Calculated properties

- gas-phase reaction NiCp2 + H2O → NiCp(OH) + CpH: transition-state theory on CCSD(T)//PBE0-D3(BJ) (remark: not checked against measurements; the program warned about an electronic state; the barrier from the reactants' complex may be much higher) base-10 logarithm of the per-molecule reaction rate in s⁻¹ at 200 °C and p(co-reactant) = 100 Pa -10.9, base-10 logarithm of the per-molecule reaction rate in s⁻¹ at 300 °C and p(co-reactant) = 100 Pa -8.4, base-10 logarithm of the per-molecule reaction rate in s⁻¹ at 400 °C and p(co-reactant) = 100 Pa -6.6
- OH-functionalized amorphous HfO2 (6.7 groups/nm²), reaction O-H* + AlMe2Cl → O-AlMeCl* + CH4 (first ligand exchange), 1.19 nm² cell: RPBE//r2SCAN+rVV10 (remark: not checked against measurements; includes a rearrangement of the surface; one patch of a glass that a learned potential made; other bonds change too) initial-state adsorption energy ΔE_ads (negative if energetically favourable) -1.23 eV
- TaN(111)(Ta-terminated)/HfO2(001)/TaN(111)(Ta-terminated) supercell in short circuit, with HfO2 in the monoclinic P21/c phase, 8 cation planes thick, clamped to the polar phase's lattice, twofold axis a along the polar phase's long axis, rock-salt TaN strained to fit the film, abrupt single-domain model: LDA on r2SCAN+rVV10 geometries (remark: the same calculation in HSE06 missed its lab check) mean electron SBH of the two contacts 0.43 eV, hole injection barrier averaged over the top and bottom electrodes 3.53 eV
- BN in F-43m, #216, copper interstitial, charge +1: r2SCAN + T-matrix (remark: not checked against measurements; the defect's scattering is probably a little low; a charged defect's resonance can depend on the cell's size) lowest resonant phonon-scattering frequency, sharp or broad, from the scattering phase shifts 2.3 THz
- HfZrO4 in Pc, #7, substitutional fluorine impurity at the oxygen site, on the O site with 1 Hf + 2 Zr neighbours at a mean 2.11 Å, net spin 0 μB at charge +1 and 1 μB at charge 0, in a metastable form at charge +1: DD-r2SCAN (remark: such values missed their lab check) vertical photoionization energy for electron emission from charge state 0 1.73 eV
- free-standing rutile (P42/mnm) GeO2(110) slab with 4 cation layers, 2×1 cell, with 1 × (O added as a peroxide) on each face per 36 Å² cell: r2SCAN+rVV10 (remark: not checked against measurements) mean cation–anion bond length in cation layer 1 (numbered from the surface, average of the two faces) 1.897 Å, mean cation–anion bond length in cation layer 2 (numbered from the surface, average of the two faces) 1.890 Å
- CdF2 (111), reaction Cd(acac)* + F* → Cd vacancy + CdF(acac)(g) at a top Cd atom (originally bonded to 7 F), 1.50 nm² cell: ωB97M-V//r2SCAN+rVV10 (remark: not checked against measurements) etch product desorption energy 4.35 eV
- alpha-Al2O3 in R-3c, C on Al's site next to La on Al's site, charge -2, C1 symmetry: PBEsol at r2SCAN's lattice average distance between the defect C atom and 2 neighboring O atoms 1.422 Å